We ran r2SCAN on AuAlF6 (R-3) (remark: doubtful: the cells may be in different spin or electronic states, so their differences needn't come from the stated change; without LO-TO splitting) and found that its highest zone-center phonon frequency is 593 cm⁻¹.
When γ''-NbNi3 (I4/mmm) (under uniaxial strain of +1% in the [110] direction, other dimensions fixed) is calculated with PBEsol (remark: without LO-TO splitting), the highest zone-center phonon frequency is 245 cm⁻¹.
We ran PET-OMAD-S (machine-learned potential) on BaP2Zr (R-3m) (remark: without LO-TO splitting) and found that its highest zone-center phonon frequency is 301 cm⁻¹.
When ordered Cd0.2Hg0.8S (Imm2) is calculated with PBEsol (remark: without LO-TO splitting), the highest zone-center phonon frequency is 280 cm⁻¹.